Simulation summary

GeAs2Te4 [R-3m] / HSE06 + spin-orbit coupling / average electron effective mass 0.16 m_e
triclinic C13H11Cl2CuN3OS [No. 2] / r2SCAN+rVV10 / average electron effective mass 13.00 m_e
monoclinic CoFeBr6 [No. 12] / r2SCAN+U+rVV10 / average electron effective mass 2.50 m_e
tetragonal Ti2NiRuSb2 [No. 122] / r2SCAN / average electron effective mass 1.10 m_e
orthorhombic ScSnF5 [No. 71] / r2SCAN / average electron effective mass 0.94 m_e
orthorhombic ErSCl [No. 59] / r2SCAN+rVV10 / average electron effective mass 0.75 m_e
monoclinic Dy4O4(BO3)Cl [No. 14] / r2SCAN / average electron effective mass 4.90 m_e
triclinic C8H21NO4S [No. 2] / r2SCAN+rVV10 / average electron effective mass 1.40 m_e
monoclinic C4H4N6O2 [No. 14] / r2SCAN+rVV10 / average electron effective mass 2.80 m_e
monoclinic K2TeS3 [No. 14] / r2SCAN+rVV10 / average electron effective mass 0.88 m_e
monoclinic LaMoN3 [No. 11] / r2SCAN / average electron effective mass 1.20 m_e
K2HgNpCl6 [R3] / r2SCAN+rVV10 / average electron effective mass 41.00 m_e